{"formula": "HfTaSe4", "sg": "C2/m, #12", "xc": "r²SCAN+rVV10", "second-order elastic constant C46 [GPa]": -13.5}
{"formula": "ScAlF6", "sg": "R-3, #148", "xc": "r²SCAN", "second-order elastic constant C15 [GPa]": -5.6}
{"formula": "Cs6Fe2O5", "sg": "C2/m", "xc": "r²SCAN+U+rVV10", "second-order elastic constant C11 [GPa]": 57.0, "second-order elastic constant C12 [GPa]": 26.8, "second-order elastic constant C13 [GPa]": 24.8, "second-order elastic constant C22 [GPa]": 56.7, "second-order elastic constant C23 [GPa]": 21.9, "second-order elastic constant C33 [GPa]": 52.1}
{"formula": "Hg2OCl", "sg": "C2/c", "xc": "r²SCAN+rVV10", "remark": "elastically unstable", "second-order elastic constant C44 [GPa]": -4.7, "second-order elastic constant C55 [GPa]": 15.9, "second-order elastic constant C66 [GPa]": 7.0, "second-order elastic constant C15 [GPa]": 1.8, "second-order elastic constant C25 [GPa]": -0.9, "second-order elastic constant C35 [GPa]": 4.0}
{"formula": "Sb8Te3", "sg": "R-3m, #166", "xc": "r²SCAN+rVV10", "second-order elastic constant C11 [GPa]": 89.4, "second-order elastic constant C12 [GPa]": 25.3, "second-order elastic constant C13 [GPa]": 24.0, "second-order elastic constant C33 [GPa]": 35.8, "second-order elastic constant C44 [GPa]": 34.8, "second-order elastic constant C14 [GPa]": -19.5}
{"formula": "C4H2O4Pb", "sg": "P21/c, #14", "xc": "r²SCAN+rVV10", "second-order elastic constant C44 [GPa]": 15.3, "second-order elastic constant C55 [GPa]": 14.7, "second-order elastic constant C66 [GPa]": 12.1, "second-order elastic constant C15 [GPa]": 2.9, "second-order elastic constant C25 [GPa]": -1.0, "second-order elastic constant C35 [GPa]": 6.9}
{"formula": "Sc5HfN6", "sg": "C2/m, #12", "xc": "r²SCAN", "second-order elastic constant C44 [GPa]": 174, "second-order elastic constant C55 [GPa]": 174, "second-order elastic constant C66 [GPa]": 177, "second-order elastic constant C15 [GPa]": 5.7, "second-order elastic constant C25 [GPa]": -4.7, "second-order elastic constant C35 [GPa]": 0.5}
{"formula": "TmCo4B", "sg": "P6/mmm", "xc": "r²SCAN", "second-order elastic constant C11 [GPa]": 268, "second-order elastic constant C12 [GPa]": 121, "second-order elastic constant C13 [GPa]": 116, "second-order elastic constant C33 [GPa]": 335, "second-order elastic constant C44 [GPa]": 77.3}
{"formula": "La6Sb3AsSe2", "sg": "C2/m, #12", "xc": "r²SCAN+rVV10", "second-order elastic constant C11 [GPa]": 148, "second-order elastic constant C12 [GPa]": 22.1, "second-order elastic constant C13 [GPa]": 24.4, "second-order elastic constant C22 [GPa]": 112, "second-order elastic constant C23 [GPa]": 62.2, "second-order elastic constant C33 [GPa]": 108}
{"formula": "Sr2Rh5Ga4", "sg": "Fmmm", "xc": "r²SCAN", "second-order elastic constant C44 [GPa]": 44.0, "second-order elastic constant C55 [GPa]": 57.1, "second-order elastic constant C66 [GPa]": 43.5}
{"formula": "Pr4Mn2As5", "sg": "P-3m1, #164", "xc": "r²SCAN", "second-order elastic constant C11 [GPa]": 133, "second-order elastic constant C12 [GPa]": 38.0, "second-order elastic constant C13 [GPa]": 47.0, "second-order elastic constant C33 [GPa]": 126, "second-order elastic constant C44 [GPa]": 57.9, "second-order elastic constant C14 [GPa]": -16.4}
{"formula": "C20H24F6N6O2Si", "sg": "P-1, #2", "xc": "r²SCAN+rVV10", "second-order elastic constant C11 [GPa]": 26.1, "second-order elastic constant C12 [GPa]": 6.8, "second-order elastic constant C13 [GPa]": 12.1, "second-order elastic constant C22 [GPa]": 45.1, "second-order elastic constant C23 [GPa]": 14.6, "second-order elastic constant C33 [GPa]": 32.4}
{"formula": "La4ScAg3", "sg": "Pmmm, #47", "xc": "r²SCAN", "second-order elastic constant C11 [GPa]": 60.9, "second-order elastic constant C12 [GPa]": 38.5, "second-order elastic constant C13 [GPa]": 38.4, "second-order elastic constant C22 [GPa]": 79.5, "second-order elastic constant C23 [GPa]": 30.2, "second-order elastic constant C33 [GPa]": 78.5}
{"formula": "CaLa3Mg4", "sg": "Pmmm", "xc": "r²SCAN", "second-order elastic constant C11 [GPa]": 41.4, "second-order elastic constant C12 [GPa]": 25.6, "second-order elastic constant C13 [GPa]": 27.4, "second-order elastic constant C22 [GPa]": 68.6, "second-order elastic constant C23 [GPa]": 0.4, "second-order elastic constant C33 [GPa]": 68.1}
{"formula": "laurionite-type Sr(OH)I", "xc": "r²SCAN", "second-order elastic constant C11 [GPa]": 50.0, "second-order elastic constant C12 [GPa]": 12.8, "second-order elastic constant C13 [GPa]": 16.4, "second-order elastic constant C22 [GPa]": 63.2, "second-order elastic constant C23 [GPa]": 16.5, "second-order elastic constant C33 [GPa]": 35.1}
{"formula": "Rh2Se3", "sg": "Pbcn, #60", "xc": "r²SCAN", "second-order elastic constant C44 [GPa]": 93.9, "second-order elastic constant C55 [GPa]": 51.8, "second-order elastic constant C66 [GPa]": 59.7}